Compound; Symmetry; Case; lab value; Functional; Remark; Result
AuLa2O2; I4/mmm, no. 139; -; -; r2SCAN meta-GGA; -; electrical resistivity at 300 K 27 μΩ-cm
AtHg; F-43m, no. 216; -; -; r2SCAN meta-GGA; -; "mass density 6.899 g/cm³; nearest-neighbor distance averaged over all atoms 3.178 angstrom; unit-cell edge length a 7.339 angstrom; mean Hg-site bond distance (CN = 4) 3.178 angstrom"
Be3CdSTe3; R3m, no. 160; -; -; PBEsol+U+SOC; without LO-TO splitting; ω_max(Γ) 499 1/cm
Al4S3Se3; Cm, no. 8; -1% [001] uniaxial strain; -; rVV10; -; lowest Γ-point phonon frequency excluding acoustic modes (imaginary reported as negative) 51.18 1/cm
Pt3Se2Te4; R3, no. 146; -; -; rev-vdW-DF2; -; theoretical band-gap energy 0.0 eV
ringwoodite (dimagnesium silicate); -; -; Mg2SiO4 (forsterite, Pnma): band gap 8.4 eV (single crystal); CAM-B3LYP; -; theoretical direct band gap 10.45 eV
InPSr; P3m1, no. 156; with the lattice vectors of SrInAs; -; r2SCAN meta-GGA; -; theoretical direct band gap 0.778 eV
GaInSSe; P63mc, no. 186; shear strain of +2.25% between the [1-100] and [0001] directions; -; rVV10; -; theoretical direct band gap 0.297 eV